Simulation summary

Experimentally, MgSe (rocksalt, Fm-3m) has a formation enthalpy of -272.3 kJ/mol, or -1.411 eV/atom (298 K). hexagonal MgSe (P6₃mc, No. 186) was studied in TPSS, where its formation energy equals -1.34 eV per atom. Within DFT (r2SCAN), rhombohedral TiBiFe₂O₆ (R3, No. 146) (remark: doubtful: it includes the strain energy of another functional's geometry) is found to have a formation energy of -1.97 eV per atom. tetragonal HfTa (P4/mmm, No. 123) was studied in PET-OMat-S (machine-learned potential) (remark: doubtful: it relaxed to a cell whose proportions differ from the given one's by over 8%), where its formation energy equals 0.19 eV per atom. Within DFT (r2SCAN), hexagonal TaW₂Mo₂C₅ (P6̄m2, No. 187) is found to have a formation energy of -0.24 eV per atom.